DFT results

Formula & Space group & System & Functional & Remark & E_form [eV per atom] \\
\hline
orthorhombic ScBN2 & Amm2 & - & DFT-r2SCAN & doubtful: it includes the strain energy of another functional's geometry & -0.72 \\
trigonal Ge2As2Te5 & P3m1 & P3m1 atomic arrangement with 29% mixed pairs & MACE-MPA-0 (machine-learned potential) & doubtful: it includes the strain energy of another functional's geometry & -0.07 \\
monoclinic ordered Hf0.25Zr0.25Ti0.5Te2 & P2/m & - & optB88-vdW & - & -0.91 \\
tetragonal AuGaSeTe & P4/mmm & - & DFT-r2SCAN & - & -0.17 \\
Al5P2As3 & R3m & - & DFT-PBE & - & -0.54 \\
RuCoNi2Si8 & P2/m & - & DFT (LDA) & - & -0.50 \\
trigonal PbGa2H2 & P-3m1 & - & DFT-PBEsol & - & 0.17 \\
Ba2BiTaO6 & Pmm2 & - & DFT-PBE & doubtful: it includes the strain energy of another functional's geometry & -2.46 \\